Simulation summary

We ran DFT-HSE06 on the (Zn_Ga–Li_Zn) defect complex in monoclinic InGaZnO4 (P2/m) (with its cations ordered, in its lowest form at each charge) (remark: it may have changed its form; not checked against measurements) and found that its change in defect formation energy at -2% biaxial strain in the (001) plane for charge state 0 is 126 meV and its change in defect formation energy at +2% biaxial strain in the (001) plane for charge state 0 is -258 meV. We ran DFT-HSE06 on the (N_i–H_i) defect complex in hexagonal GaN (in its lowest form at each charge) (remark: the pair may not be bound; it may have changed its form; a charge isn't stable at this strain; not checked against measurements) and found that its ΔE_form (-2% biaxial strain, (001) plane, q = +2, E_F at VBM) is 687 meV. We ran DFT-HSE06 on Fe on La's site in hexagonal La2O3 (P-3m1) (in its lowest form at each charge) (remark: the supercell may bias an open shell's anisotropy; a charge isn't stable at this strain; not checked against measurements) and found that its ΔE_form (-2% biaxial strain, (001) plane, q = +1, E_F at VBM) is -284 meV. We ran DFT-HSE06 on the (H_i–N_O) defect complex in monoclinic ZrO2 (in its lowest form at each charge) (remark: the pair may not be bound; it may have changed its form; not checked against measurements) and found that its ΔE_form (-2% biaxial strain, (001) plane, q = -2, E_F at VBM) is 438 meV.